Simulation summary

We ran r2SCAN with a full core hole on an O atom (neighbours Zn at 1.93 Å (which has 4 O), Zn at 2.07 Å (3 O), In at 2.16 Å (6 O), In at 2.41 Å (6 O); 3.54 Å from the defect) at an O vacancy (charge 0; the missing O was bonded to 1 In and 2 Zn; nearest metals Zn at 1.7 Å, In at 1.8 Å, Zn at 2.4 Å, In at 3.5 Å and In at 3.5 Å) in amorphous oxide of In and Zn in the atomic ratio 2:1 (1 eV broadening, energy scale calibrated to ZnO's measured peak) (remark: such values missed their lab check; a learned potential made the glass; includes a lasting rearrangement of the glass) and found that its photon energy at which the O K-edge absorption cross section first reaches 0.25 Mb is 531.52 eV, its O K-edge XAS centroid (528–548 eV) is 538.44 eV, its O K-edge XAS peak position (1st of 4 peaks) is 533.3 eV, its O K-edge XAS peak position (peak 2 of 4) is 537.4 eV, its O K-edge XANES peak position (peak 3 of 4) is 541.9 eV and its energy position of peak 4 of 4 in the O K-edge X-ray absorption near-edge structure is 544.2 eV.
We ran PBEsol on HSE06 geometries on Ni on Si's site in 3C-SiC in F-43m (3C polytype, charge 0, spin 1, about Cs symmetry, nucleus: C with 4 Si at 1.88 to 1.89 Å, 4.76 Å from the atom with the most spin, mean of 4 alike) and found that its carbon-13 contact hyperfine coupling is 6.52 MHz, its axial component b of the carbon-13 hyperfine tensor (A∥ = a + 2b) is 1.41 MHz and its integrated spin magnetization in the atom's Voronoi volume is 0.026 electrons.
We ran RPBE on a single Zn adatom at a close-packed step of V(110) (remark: the same calculation in r2SCAN+rVV10 missed its lab check on barriers; the program warned about an electronic state) and found that its Ed on the upper terrace (hop mechanism) is 0.072 eV, its barrier to adatom hopping along the ascending step edge, on the lower terrace side is 0.147 eV, its activation energy for hopping down over the step edge, starting at the upper edge is 0.395 eV and its step-descent barrier by exchange, from the upper step edge is 0.466 eV.
We ran rev-vdW-DF2 on the band of the Si-H stretch of SiH bonded to three Si (mixed with the As-H stretch of AsH2 bonded to Si; 3 modes per cell) at the reacting site after the step AsH3(g) → AsH2* + H* (at two bonded surface atoms (bare Si and bare Si)) on otherwise H-terminated Si(110) (1.3 nm² cell) (remark: not checked against measurements; the product may have lower forms) and found that its infrared intensity I⊥ (per cell, field perpendicular to the surface plane) is 22 km/mol.
We ran RPBE on r2SCAN geometries on Sb migration by the vacancy mechanism in PtAl2 in Fm-3m (on Al's site, paired with a vacancy of Al) (remark: the same calculation in r2SCAN missed its lab check) and found that its Q at fixed vacancy concentration is 0.88 eV.
We ran HSE06 on r2SCAN+rVV10 geometries on Si-doped wurtzite Al0.75Sc0.25N with Si on 6.25% of cation sites and charge-compensating vacancies on 2.08% of cation sites ((0001) film at -1% biaxial strain, one quasi-random Al32Sc12Si3N48 cell, uniform polarization reversal through the layered hexagonal structure) and found that its calculated band gap (at the transition state) is 3.09 eV.
When the Sc–Li complex (Sc_Al–Li_Al) in w-AlN (charge 0, spin 1, about Cs symmetry, nucleus: Sc with 5 N at 2.02 to 2.88 Å, part of the defect, 4.42 Å from the atom with the most spin) is calculated with DD-PBE0 on HSE06 geometries (remark: not checked against measurements), the eQV_zz/h at the ⁴⁵Sc nucleus is -16.6 MHz.
When the etch step (*N)2(*NH)SiH + HF(g) + NH3(g) → (*N)(*NH)SiHF + *NH + NH3(g) (HF breaking the Si-N back bond (to *N), with NH3 as the proton's relay) on β-Si3N4(0001) with 6.0 Si-H and 6.0 NH per nm² (1.50 nm² cell) is calculated with r2SCAN+rVV10 (remark: this method missed its lab check on barriers; a better way to the gas may need less), the overall energy barrier (largest increase from any state to a subsequent one, including desorption) is 1.09 eV.
We ran ωB97M-V//ωB97X-D3(BJ) on the (EtCp)Rh(CO)2 + CH3OH gas-phase protolysis to Rh(CH3O)(CO)2 + EtCpH (EtCpH: 1-ethylcyclopentadiene) (remark: this method missed its lab check on transition metals' reaction enthalpies) and found that its ΔHr(T = 298 K) is 181.2 kJ/mol, its reaction free energy ΔG at 100 °C and 1 bar is 169.5 kJ/mol, its reaction free energy ΔG at 200 °C and 1 bar is 166.4 kJ/mol, its reaction free energy ΔG at 300 °C and 1 bar is 163.5 kJ/mol and its reaction free energy ΔG at 400 °C and 1 bar is 160.6 kJ/mol.
When the reaction Hf* + F* + HCl(g) → HfCl* + HF(g) at a top Hf atom (originally bonded to 6 F) on HfF4(-111) (1.78 nm² cell) is calculated with ωB97M-V//r2SCAN+rVV10 (remark: not checked against measurements), the energy change on ligand uptake is 0.21 eV.
We ran ωB97M-V//ωB97X-D3(BJ) on the gas-phase dissociative ionization e⁻ + NbCl5(SMe2) → NbCl4(SMe2) + Cl⁺ + 2 e⁻ (remark: not checked against measurements) and found that its thermochemical threshold at 0 K is 15.69 eV.
When an O atom (neighbours Zn at 1.90 Å (which has 4 O), In at 2.14 Å (5 O), In at 2.17 Å (6 O), In at 2.48 Å (7 O); 3.91 Å from the defect) at an O vacancy holding one H (charge -1; as H on metal; the missing O was bonded to 3 In; nearest metals In at 1.9 Å, In at 2.0 Å, In at 3.4 Å, In at 3.5 Å and Zn at 3.5 Å) in amorphous oxide of In and Zn in the atomic ratio 5:1 is calculated with LAK on r2SCAN geometries (remark: such values missed their lab check; a learned potential made the glass; it may ionize in a larger cell; metals trap two of the electrons, and in HSE06 such forms are almost never as stable as charge +1), the ¹⁷O quadrupolar coupling constant C_Q is 2.57 MHz and the asymmetry parameter of the nuclear quadrupole interaction is 0.28.
When the fragmentation of surface-bound Rh(cyclo[C(CH2)CHCHCHCH])(chd) into Rh(chd) and cyclo[C(CH2)CHCHCHCH] adsorbates on rhodium (100) (chd: 1,3-cyclohexadiene) is calculated with harmonic transition-state theory on RPBE//rev-vdW-DF2, the log10 of the reverse rate constant in s⁻¹ at 300 °C, per site at unit coverages is 8.6.
We ran PBEsol on Co_6/α-cristobalite SiO2(101) with 4.9 single Si–OH groups per nm² (lowest form found, unreacted with the surface) (remark: the same calculation in r2SCAN+rVV10 missed its lab check; may include a change of the surface itself; a much lower form may have been missed; rests on an intact structure that is metastable against reacting with the surface; a cluster reacted with the surface in this method; the flat form may be barely stable, or a saddle; the flat form isn't level) and found that its average adatom–adatom binding energy per atom of the cluster, isolated-adatom reference (positive = attractive) is 2.68 eV, its dissociation energy for loss of one atom as an isolated adatom is 4.40 eV, its formation energy per atom relative to the bulk metal is 2.33 eV, its cluster binding energy per atom with respect to atoms in vacuum (> 0 if bound) is 3.49 eV, its energy required to break up into separate 4- and 2-atom clusters on the surface is 4.54 eV and its energy required to break up into separate 3- and 3-atom clusters on the surface is 5.15 eV.
When the recoil ejection of HfF from the surface of hydroxylated monoclinic HfO2(-111), with 2.3 terminal OH and 2.3 bridging OH per nm², then modified (OH replaced by F: 3.1 per nm²) (kick along the outward normal to the group HfF as a whole with ligands that it shared with its neighbours, which has 6 Hf-O and 1 F-Hf bonds to the surface and whose Hf lies 2.66 Å below the highest atom, 1.31 nm² cell at 0 K) is calculated with PBEsol on r2SCAN geometries (remark: not checked against measurements), the energy cost of removing a neutral HfF group with both fragment and surface held rigid is 20.75 eV.
When adsorbed O3 on a hydroxylated α-Al2O3(0001) slab with 5.1 terminal OH and 5.1 bridging OH per square nanometre (coverage 0.73 per nm², intact) is calculated with r2SCAN+rVV10 (remark: a bond of the surface opens), the minimum O-Al distance between adsorbate O and surface Al is 1.98 Å and the largest Δd(O-O) on adsorption is 0.110 Å.